Calculated properties

With PBE+D2, we obtain for NiAs-type FeS in P63/mmc (on the lattice of FeSe) a magnetic moment of 1.44 μ_B/atom.
With PET-OMAD-S+D3(BJ) (machine-learned potential), we obtain for Al6Te2Se3S in Cm, no. 8 a volume of 24.9 Å3/atom.
Calculations on an ultrathin sheet of PbSe (in-plane ε_xx = ε_yy = +2.4%) with PBE yield a calculated min. direct gap of 1.370 eV.
With SevenNet-l3i5 (machine-learned potential), we obtain for Ga2AlAsSb2 in P3m1, no. 156 ((0001) in-plane biaxial strain of +1.5%, no out-of-plane cell relaxation) (remark: without LO-TO splitting) a highest optical phonon frequency at Γ of 303 cm^-1.
With PBEsol, we obtain for CuPt in P-6m2 a heat of formation of -0.13 eV atom⁻¹.
Calculations on mu-Ta6Co7 with PBEsol yield a volume of 13.2 Å3/atom.
With rev-vdW-DF2, we obtain for W3MoSe4Te4 in Pm, no. 6 (remark: doubtful) an effective mass of electrons of 0.48 m0.
With PBE, we obtain for V4Co4SnSi3 in P-43m a unit cell dimension a of 5.518 Å, a calculated density of 6.349 g/cm^3 and a mean distance to the closest neighbouring atom of 2.362 Å.
Calculations on Ti2CoCu in P4/mmm, no. 123 with PET-OMat-S (machine-learned potential) yield an elastic tensor component C44 of 37.69 GPa, a VRH Poisson's ratio of 0.409, an isotropic aggregate V_P of 5.204 km s⁻¹, an isotropic aggregate V_S of 2.038 km s⁻¹ and a Debye temperature Θ_D from the average sound velocity of 286.6 K.
Calculations on Mg3GeO4 in Cm (at 9 GPa) with GW (G0W0@PBE) yield a calculated bandgap of 3.62 eV.
With PBE, we obtain for Mg2Cd2SeTe3 in Amm2, no. 38 (-1% strain applied along the [001] axis) a volume of 33.5 Å3/atom.
With PBE, we obtain for TaCu2Al in P4mm, no. 99 a volume of 14.2 Å3/atom.
With PBEsol, we obtain for PtCoGeSi in P4mm, no. 99 a calculated density of 10.97 g/cm^3, a mean distance to the closest neighbouring atom of 2.364 Å, a unit cell dimension a of 3.288 Å, a lattice parameter c of 4.967 Å and an average distance from the Co site to its 6 nearest neighbors of 2.454 Å.
With r²SCAN+rVV10, we obtain for KMnCO3F in P-6m2 (remark: not the ground state) an effective mass of electrons of 0.50 m0.
Calculations on NbPt3S6Se2 in P2/m (-2% biaxial strain in the (100) plane) with PBE+D3(BJ) (remark: doubtful) yield a density of electronic states g(E) within roughly 0.4 eV on either side of the Fermi level of 0.349 states/eV per atom and an energy difference ΔE with respect to the unstrained lattice of 6.599 meV atom⁻¹.
With AM05, we obtain for CoNiGeSi in Pmm2, no. 25 (ε_biax = +2.4% in the (010) plane) a density of electronic states g(E) within roughly 0.2 eV on either side of the Fermi level of 0.570 states/eV per atom, an avg. Fermi velocity v_F of 2.925 10⁵ m/s, an energy difference ΔE with respect to the unstrained lattice of 7.073 meV atom⁻¹ and a mean in-plane normal stress in the tension-positive convention of 3.339 GPa.
With PBE, we obtain for TiSiC2 in P63mc, no. 186 (-1.5% strain applied along the [0001] axis) a unit cell dimension a of 3.202 Å, a lattice parameter c of 10.56 Å, a calculated density of 3.540 g/cm^3, a mean distance to the closest neighbouring atom of 1.931 Å, a shortest Ti nearest-neighbour distance of 2.001 Å and a longest Ti bond length in the first coordination shell of 2.061 Å.
With HSE06, we obtain for Cd2TiO4 in Pbam, no. 55 (fixed Cd2SnO4 cell) a calculated min. direct gap of 2.848 eV.
With r2SCAN, we obtain for Li2GeMoS6 in R-3, no. 148 a volume of 17.8 Å3/atom.
With vdW-DF-C09, we obtain for Mo2VReS8 in P-6m2, no. 187 (ε_biax = +2% in the (0001) plane) a magnetic moment of 0.09 μ_B/atom.
Calculations on MgZnO2 in C2/m (+1% uniaxial strain along [001]) with rigid-ion Morse (force field) yield a volume of 9.3 Å3/atom.
With MS2, we obtain for Ga2CS in R3m, no. 160 (-1% strain applied along the [0001] axis) an effective mass of electrons of 0.32 m0.
With PBEsol, we obtain for ZnGeN2 in R3m, no. 160 (+2% strain applied along the [0001] axis) a mean lateral strain ε_lat of -0.382 %.
With rev-vdW-DF2, we obtain for Sn2Hf4C3Ge3 in P3m1 a calculated density of 8.240 g/cm^3, a mean distance to the closest neighbouring atom of 2.360 Å, a unit cell dimension a of 3.377 Å, a lattice parameter c of 24.59 Å and an average distance from the Hf site to its first coordination shell of 2.513 Å.